Compound, Space group, Theory, Remark, Theoretical band gap [eV], experiment
CrH3, R-3c, HSE06 hybrid DFT, -, 2.93, -
Hf5Mo3O, P4/mmm, GGA-PBEsol, -, 0.00, -
Cd6InSb4I3, Fm-3m, r2SCAN+rVV10, -, 0.94, -
ZnThF6, R-3m, TASK, -, 4.99, -
BiScTe3, Pnma, r2SCAN+rVV10, -, 0.94, -
BaSrBiI, R3m, r2SCAN+rVV10, -, 1.15, -
RuIrSb5Te, C2/m, HSE06 hybrid DFT, -, 0.22, -
KRuO3, P63/mmc, HSE06 hybrid DFT, -, 2.14, -
TiGe7O16, Cmmm, HSE06 hybrid DFT, -, 3.85, -
Na3SbSe3, P213, r2SCAN+rVV10, -, 2.32, -
Ga3O3(BO3), P63/m, HSE06 hybrid DFT, -, 5.15, -
Na5Tb4Si4O16F, I-4, HSE06 hybrid DFT, 4f levels left out, 6.62, -
Ti4CO3, Pm-3m, r2SCAN meta-GGA, -, 0.00, -
FeZnGaGe, P42nm, HSE06 hybrid DFT, -, 0.09, -
Pt2TiO6, Pnnm, r2SCAN meta-GGA, -, 0.65, -
silicon monotelluride, Pnma, HSE06+D3, -, 0.30, "SiTe (amorphous): optical gap = 1.24 eV (mobility edge to mobility edge transition, pump-probe reflectivity)"